{"formula": "ring-closed CH2CH2CH2CHCHCH adsorbed on the aluminum-terminated (100) face of RuAl", "xc": "r2SCAN+rVV10//rev-vdW-DF2", "remark": "the same calculation in rev-vdW-DF2 missed its lab check", "E_f (vs. CH4(g), H2(g)) [eV]": 5.28}
{"formula": "Ru(0001), with a quarter layer of O in hcp hollows (2×2)", "case": "surface Ru atom (bonded to 9 Ru, and to Br of the adsorbate; 1.2 Å below the adsorbate-free surface's top heavy atom) beside intact adsorbed HBr, coverage 0.99 per nm²", "xc": "RPBE ΔSCF on r2SCAN+rVV10 geometries", "remark": "at best metastable, as a reacted form is lower", "ruthenium 3d5/2 electron binding energy below the Fermi level after calibration against a single experimental peak [eV]": 279.63, "Ru 3d5/2 relative binding energy (substrate line set to zero) [eV]": -0.37}
{"formula": "methylated amorphous SiO2 with 2.8 Si-CH3/nm² and 1.4 OH/nm² (model of SiOCH)", "case": "reaction O-H* + Ru(EtCp)(dmpd) → O-Ru(EtCp)* + Hdmpd (Ru(EtCp)(dmpd) = (2,4-dimethylpentadienyl)(ethylcyclopentadienyl)ruthenium) at a full inhibitor layer of (dimethylamino)trimethylsilane (bound by SiMe3(NMe2) + H* → SiC3H9* + C2H7N; 0.7 per nm²), 1.45 nm² of surface per supercell", "xc": "HSE06-D3(BJ)//r2SCAN+rVV10", "remark": "not checked against measurements; one patch of a glass that a learned potential made; the slab may have a lower form", "energy change of reaction from isolated reactants to adsorbed products [eV]": 0.20, "reaction energy to the fully separated products, referenced to the separated reactants [eV]": 1.68}
{"formula": "wurtzite-type AlN with indium substituted on 16.7% and gadolinium on 16.7% of the cation sites", "case": "unstressed, disorder represented by a single Al32In8Gd8N48 quasirandom cell", "xc": "r2SCAN+rVV10", "cell volume normalised by the number of cation sites [Å^3]": 24.58, "c/a axial ratio": 1.588, "mean internal coordinate u": 0.3840}
{"formula": "180° domain wall on (100) in polar orthorhombic (Pca21) Zr0.75Hf0.25O2", "case": "with the tetragonal pattern reversed and the polar layers in register, cations ordered with one Hf in each 12-atom cell", "xc": "DFT (r2SCAN)", "remark": "not checked against measurements; a lower form on the path isn't counted", "γDW [mJ/m²]": 264.7, "Eb for moving the whole wall by one step via oxygen crossing the cation plane [mJ/m²]": 43.9}
{"formula": "hexagonal GaN", "case": "calcium at the gallium position (Ca_{Ga}), total magnetic moment 1 μB for q = 0 and 0 μB for q = -1", "xc": "DFT (r2SCAN)", "remark": "this method missed its lab check", "E(0/-1) - E_VBM [eV]": 0.16, "E_CBM - E(0/-1) [eV]": 2.21, "experiment": "GaN (P63mc): defect level above the valence band = 169 meV (for Ca, acceptor), defect level above the valence band = 169 meV (for Ca, acceptor activation energy)"}
{"formula": "splitting of the germanium model compound GeH(GeH3)F-GeH3 at the Ge-Ge bond by the OH⁻ anion in water", "case": "3 additional explicit water molecules, 1 M etchant, associative mechanism", "xc": "LC-ωPBE-D3(BJ)/SMD//B3LYP-D4", "remark": "this method missed its lab check; ωB97M-V's barriers for Ge and SiGe are far above those from measured etch rates", "Gibbs free energy barrier at 25 °C (largest rise from the reactants or any preceding minimum) [kJ mol⁻¹]": 92.3, "base-10 logarithm of the per-bond Eyring rate in s⁻¹ at 25 °C and an etchant concentration of 1 mol L⁻¹": -3.4}
{"formula": "isolated slab with 6 metal-atom layers built from bulk antipolar Pbca HfO2 in the (001) orientation", "case": "clean surfaces, biaxial strain ε = -1.5%, indices of the 10.0 × 5.2 × 5.0 Å bulk cell", "xc": "r2SCAN+rVV10", "remark": "not checked against measurements; rough", "ΔE(S→T) [eV]": 4.3}
{"formula": "Hf0.5Zr0.5O2 with the monoclinic P21/c structure, Al acceptors on 18.8% of the cation sublattice, O-site vacancies (4.69%) providing charge compensation", "case": "unstressed, disorder represented by a single Hf13Zr13Al6O61 quasirandom cell", "xc": "hybrid DFT (HSE06)", "remark": "not checked against measurements", "⟨ε∞⟩": 4.14}
{"formula": "non-crystalline Si3N4 with 4.3 surface NH2 and 4.3 surface NH per square nanometer", "case": "reaction N-H* + Ru(EtCp)(NC4H4) → N-Ru(EtCp)* + pyrrole (Ru(EtCp)(NC4H4) = (ethylcyclopentadienyl)(pyrrolyl)ruthenium) at a full inhibitor layer of acetic acid (bound by AcOH + NH2* → C2H3O2* + NH3; 4.3 per nm²), less one molecule per cell,, 1.16 nm² of surface per supercell", "xc": "r2SCAN+rVV10", "remark": "not checked against measurements; its edge-sharing tetrahedra may be unusually reactive; one patch of a glass that a learned potential made; the slab has a lower form", "ETS − E(separated reactants) [eV]": 1.03, "barrier height measured from the adsorbed state [eV]": 2.08, "shift of the transition-state energy by the inhibitor, inhibited less uninhibited surface, each at its best site [eV]": 0.75, "energy change of reaction from isolated reactants to adsorbed products [eV]": 0.92, "reaction energy to the fully separated products, referenced to the separated reactants [eV]": 2.03}
{"formula": "lithium lanthanum tantalum oxide (Li2LaTa2O7)", "sg": "I4/mmm, No. 139", "case": "r2SCAN-relaxed structure", "xc": "LAK", "average Fermi velocity [×10⁵ m/s]": 5.50}
{"formula": "gaseous MoSF", "case": "name: fluorosulfidomolybdenum", "xc": "ωB97M-V without VV10//ωB97X-D3(BJ)", "remark": "not checked against measurements", "static electronic polarizability (αxx + αyy + αzz)/3 [Å^3]": 9.61}
{"formula": "gaseous SiHCl3", "case": "name: trichlorosilane (TCS)", "xc": "ωB97X-D3(BJ)", "r(Si-H) [angstrom]": 1.465, "Si(center)–Cl(ligand) distance [angstrom]": 2.027, "angle subtended at Si by two Cl atoms [deg]": 109, "∠Cl–Si–H [deg]": 110}
{"formula": "the gas-phase dissociative electron attachment e⁻ + OAc → CH3CO⁻ + O", "case": "parent molecule: the neutral radical of the acetato ligand", "xc": "r2SCAN-D4//ωB97X-D3(BJ)", "remark": "not checked against measurements", "thermochemical onset at 0 K [eV]": 4.45}
{"formula": "HBr/a-InGaZnO4 (coverage 7.7 nm⁻², clean starting surface)", "case": "removal of one surface atom as ZnBr2(g), periodic surface cell, 1.16 nm² in area", "xc": "RPBE//r2SCAN+rVV10", "remark": "not checked against measurements; a rebuilt layer, which a real surface needn't reach; an upper bound; one patch of a glass that a learned potential made", "ΔE_removal at the most favorable site found, with any ligands drawn from the surface [eV]": 0.63}
{"formula": "bare W(100)", "case": "one impact of a neutral 15 eV He atom, incident along the normal, on a line that passes 1.65 Å from W at the top and 1.80 Å from W at the top, slab at 0 K, at the moment of the greatest force on the projectile", "xc": "DFT (r2SCAN)", "remark": "not checked against measurements; one trajectory, not a mean", "E_pot − E_pot(slab at rest, projectile at ∞) [eV]": 14.11}
{"formula": "clean TiN(100)", "case": "bis(ethylcyclopentadienyl)ruthenium adsorbed on a full inhibitor layer of hexanethiol (bound by HexSH → C6H13S* + ½ H2; 5.6 per nm²), less one molecule per cell,, 1.78 nm² of surface per supercell", "xc": "transition-state theory on r2SCAN+rVV10", "remark": "not checked against measurements; with estimated vibrations", "Arrhenius E_des for intact molecular desorption at 250 °C [eV]": 0.60, "log10 of the prefactor of molecular desorption in s⁻¹ at 250 °C": 18.2, "log10[k_des,mol (s⁻¹)] at 150 °C": 11.1, "log10[k_des,mol (s⁻¹)] at 250 °C": 12.5}
{"formula": "aqueous conversion of [Cu(C2H5O7P2)(OH)(H2O)2]²⁻ (square pyramidal, doublet, ligand bound by 2 phosphoryl O, protonated at alcohol O and phosphoryl O) to [Cu(C2H5O7P2)(OH)(H2O)]²⁻ (seesaw, doublet, ligand bound by 2 phosphoryl O, protonated at alcohol O and phosphoryl O)", "case": "balanced by liquid water; ligand, in any protonation state: 1-hydroxyethane-1,1-diphosphonate", "xc": "r2SCAN-D4/SMD//B3LYP-D4 with no outer waters", "remark": "not checked against measurements", "standard Gibbs energy change (ΔG°, 25 °C) [kJ mol⁻¹]": 5.9}
{"formula": "surface step AlH(CH3)2Cl* + Ti(CH3)Cl2* → Al(CH3)2Cl* + TiH(CH3)Cl2* on the aluminum-terminated (110) face of Al3Ti", "xc": "rev-vdW-DF2", "remark": "this method puts whole depositions too far uphill; an adsorbate has partly split", "energy of reaction with all species adsorbed separately [eV]": -0.23}
{"formula": "transition state of the gas-phase protolysis Ir(acac)(cod) + HI → Ir(cod)I + Hacac", "case": "singlet path; Hacac: acetylacetone (enol), acac: acetylacetonate, cod: 1,5-cyclooctadiene", "xc": "ωB97X-D3(BJ)", "length of the Ir-O bond being cleaved [angstrom]": 2.10, "Ir-O Mayer bond order (breaking bond)": 0.63, "length of the H-I bond being cleaved [angstrom]": 1.89, "H-I Mayer bond order (breaking bond)": 0.57, "Ir···I separation in the nascent bond [angstrom]": 3.37, "forming-bond Ir-I Mayer BO": 0.22}
{"formula": "low-k organosilicate glass (SiCOH) with a 1:1 CH3:Si ratio (Si22C22O33H66 supercell)", "case": "reaction Si-O + HBr → Si-Br + H-O of one molecule with one Si-O bond, single typical site: bond length 1.63 Å, Si under attack with 3 O and 1 C neighbors, departing O with 2 Si neighbors and a bond angle of 148°", "xc": "transition-state theory on r2SCAN+rVV10", "remark": "not checked against measurements; the glass is a bond-switching model; may be several orders of magnitude too high; rough, as the saddle's unstable mode wasn't resolved; no tunnelling or back reaction", "log10 of the reaction rate constant k in s⁻¹ at 25 °C, starting from the molecular precursor state beside the bond": -13.7, "log₁₀ k_eff (effective rate per bond in s⁻¹, equilibrium with 1 bar gas, 25 °C)": -17.6}
{"formula": "SiBr2I(ads) on TiSi(210) (Si-term., b < c < a)", "xc": "optB88-vdW//rev-vdW-DF2", "remark": "the same calculation in rev-vdW-DF2 missed its lab check; some starts fell apart, so it may be short-lived", "ΔE_form (ref. HBr(g), SiH4(g), HI(g), H2(g)) [eV]": -4.40}
{"formula": "Ge(111) surface with each topmost Ge atom bonded to one H atom", "case": "etch step (*Ge)3GeH + HF(g) + HF(g) → (*Ge)3GeF + HF(g) + H2(g) (HF replacing H, with a second HF as the proton's relay), simulation box with 1.25 nm² in-plane area", "xc": "r2SCAN+rVV10", "remark": "its k-points omit Γ, so the gap may be too wide", "E_HOMO (slab, before reaction, vs. vacuum) [eV]": -4.69, "slab conduction band minimum (CBM) including surface states, relative to vacuum, before reaction [eV]": -3.21, "position of the slab's highest occupied electronic level after the step and loss of any gaseous product (vacuum level set to zero) [eV]": -4.99}
{"formula": "amorphous oxide with a metal composition of In:Ga:Zn = 2:1:1", "case": "Ga atom (neighbours O at 1.85, 1.87, 1.89 and 2.08 Å; H at 1.76 Å; nearest metal In at 3.12 Å; 1.76 Å from the defect) at interstitial H (charge -1; as H on metal; nearest metals Ga at 1.8 Å, In at 2.1 Å, Zn at 2.6 Å, Zn at 2.7 Å and In at 3.0 Å)", "xc": "r2SCAN ΔSCF", "remark": "not checked against measurements; a learned potential made the glass; usually not the lowest form at this charge; without the cell's charged background, about 0.2 eV higher per unit of positive charge", "Ga 2p XPS binding energy shift vs. the mean over Ga atoms in the defect-free film [eV]": -0.23}